Computed values

HSE06 on r2SCAN geometries predicts that an O atom (bonded to 1 In, 1 Ga and 1 Zn; 3.09 Å from the defect) at interstitial H (charge +1; as a hydroxyl; nearest metals Ga at 2.3 Å, Zn at 2.6 Å, Zn at 2.9 Å, Zn at 3.6 Å and Zn at 3.6 Å) in amorphous InGaZnO4 of low density (5.53 g/cm³) (remark: such values missed their lab check; a learned potential made the glass; includes a lasting rearrangement of the glass) has a ¹⁷O quadrupole coupling constant (C_Q) of 4.88 MHz.